TmRh3C in #221 was studied in r²SCAN, where its Tm 5d orbital occupancy per atom equals 1.9, its Tm 5d-band center vs. E_F (occupied states) equals -3.34 eV, its Rh 4d orbital occupancy per atom equals 8.1, its Rh 4d-band center vs. E_F (occupied states) equals -3.03 eV, its C 2p orbital occupancy per atom equals 3.1 and its C 2p-band center vs. E_F (occupied states) equals -6.08 eV.
Ba4AgSn3O12 in #229 was studied in r²SCAN, where its EFG V_zz (Sn) equals 6.31 ×10²¹ V/m² and its tin electric field gradient (EFG) asymmetry parameter equals 0.00.
Within r2SCAN+U+rVV10, CsCoMnCl6 in C2 is found to have a Néel transition temperature of 4.3 K, a mean-field critical temperature of 24 K, a Curie–Weiss θ of -3.9 K, a total magnon bandwidth W_mag of 3.3 meV and a largest spin-wave velocity of 0.67 km s⁻¹.
Within HSE06, lizardite-type Co3Si2O5(OH)4 in #157 is found to have a largest magnitude of the magnetisation integrated over one Co-centred atomic sphere of 2.61 μ_B.
Within r²SCAN, KMgAlF6 in #74 is found to have a ΔE_f of -3.71 eV/atom.
NiP2TeO8 in #2 was studied in r2SCAN+U, where its 11 component of the elastic stiffness tensor in Voigt notation equals 66.0 GPa, its 12 component of the elastic stiffness tensor in Voigt notation equals -3.5 GPa, its 13 component of the elastic stiffness tensor in Voigt notation equals 17.9 GPa, its 22 component of the elastic stiffness tensor in Voigt notation equals 30.2 GPa, its 23 component of the elastic stiffness tensor in Voigt notation equals 10.5 GPa and its 33 component of the elastic stiffness tensor in Voigt notation equals 93.5 GPa.
Within r²SCAN, TaIrPd in #63 is found to have an ε″ (interband, 3 eV) of 23 and an ε″ (interband, 5 eV) of 15.
Li2SrI4 in #12 was studied in r2SCAN+rVV10, where its volume equals 38.0 Å^3/atom.
LiCr2TiSe6 in #164 was studied in r2SCAN+rVV10, where its Cr 3d orbital occupancy per atom equals 4.8, its Cr 3d-band center vs. E_F (occupied states) equals -1.99 eV, its Ti 3d orbital occupancy per atom equals 2.7, its Ti 3d-band center vs. E_F (occupied states) equals -2.86 eV, its Se 4p orbital occupancy per atom equals 4.6 and its Se 4p-band center vs. E_F (occupied states) equals -2.79 eV.
Mg3Rh2Cu in Cmmm was studied in r²SCAN, where its 44 component of the elastic stiffness tensor in Voigt notation equals 79.3 GPa, its 55 component of the elastic stiffness tensor in Voigt notation equals 78.6 GPa and its 66 component of the elastic stiffness tensor in Voigt notation equals 41.4 GPa.
Within r²SCAN, Hf6GeSb2 in #189 is found to have a size of the Sb NMR quadrupolar coupling C_Q of 29.5 MHz and a highest Sb NQR frequency of 8.86 MHz.
Na4BaO3 in #9 was studied in r²SCAN, where its electronic band gap at the r2SCAN level without SOC equals 2.13 eV.
Pd5AlSi in #123 was studied in r²SCAN, where its real part of the dielectric constant at a wavelength of 633 nm equals -1.9 and its imaginary permittivity ε″ at 633 nm equals 29.
Within r²SCAN, Sc3PdPt2Ga3 in #189 is found to have an orbital-resolved DOS at E_F for Sc 3d (eV⁻¹ per Sc atom) of 0.77, an orbital-resolved DOS at E_F for Pd 4d (eV⁻¹ per Pd atom) of 0.20, an orbital-resolved DOS at E_F for Pt 5d (eV⁻¹ per Pt atom) of 0.17, an orbital-resolved DOS at E_F for Ga 4s (eV⁻¹ per Ga atom) of 0.024 and an orbital-resolved DOS at E_F for Ga 4p (eV⁻¹ per Ga atom) of 0.59.
La2MnZnAs2O2 in P-4m2 was studied in r2SCAN shifted to the HSE06 gap, where its refractive index at 589 nm (E ⊥ c) equals 3.67 and its n (E ∥ c, λ = 589 nm) equals 3.19.
Cu3VTe2Se2 in Cmm2 was studied in r2SCAN + SOC, where its spin-splitting energy ΔE (VB) equals 7 meV, its valence-band spin-splitting strength α_v equals 0.22 eV Å and its CB spin splitting equals 0.00 meV.
RbIn4Br5 in I4/m was studied in r2SCAN+rVV10, where its average partial charge on rubidium by Bader partitioning equals 0.83 e, its average partial charge on indium by Bader partitioning equals 0.71 e and its average partial charge on bromine by Bader partitioning equals -0.74 e.
Within r2SCAN+rVV10 shifted to the HSE06 gap, TlGdSiSe4 in P21 is found to have a long-wavelength refractive index of 2.60, an ε_∞ of 6.78, a refractive index at 589 nm of 2.80, a long-wavelength birefringence of 0.044, an optical birefringence at 589 nm of 0.048 and an Abbe no. of 9.8.
Within r2SCAN+rVV10, TiNbS4 in #10 is found to have a minimum Ti–S interatomic distance of 2.43 Å and a minimum Nb–S interatomic distance of 2.46 Å.
Within r²SCAN, Ag3Zn3Ga2 in #12 is found to have a color coordinate L* of 89, a CIELAB a* (+ red, − green) of 1, a CIELAB b* of -2 and a C* of 2.
CaZnF4 in P21/c was studied in r²SCAN, where its average partial charge on calcium by Bader partitioning equals 1.70 e, its average partial charge on zinc by Bader partitioning equals 1.52 e and its average partial charge on fluorine by Bader partitioning equals -0.80 e.
Within r²SCAN, the 119Sn Mössbauer parameters of BaAu2GaSn in #129 is found to have a Sn isomer shift relative to CaSnO3 or SnO2 of 2.25 mm/s, a Sn quadrupole splitting of 1.19 mm/s, an EFG V_zz (Sn) of -14.4 ×10²¹ V/m² and a tin electric field gradient (EFG) asymmetry parameter of 0.00.
Within r2SCAN+rVV10, Cs2TiPo3 in #63 is found to have an E_above_hull of 0.0 meV atom⁻¹, a cohesion energy of 3.21 eV/atom, a crystallographic density D_x of 5.88 g/cm3 and a formation energy with SOC of -0.830 eV/atom.
Within r²SCAN, Sr2EuPtO6 in #14 is found to have a Eu 5d orbital occupancy per atom of 1.4, a Eu 5d-band center vs. E_F (occupied states) of -3.12 eV, a Eu 4f orbital occupancy per atom of 6.2, a Eu 4f-band center vs. E_F (occupied states) of -1.12 eV, a Pt 5d orbital occupancy per atom of 7.3 and a Pt 5d-band center vs. E_F (occupied states) of -4.42 eV.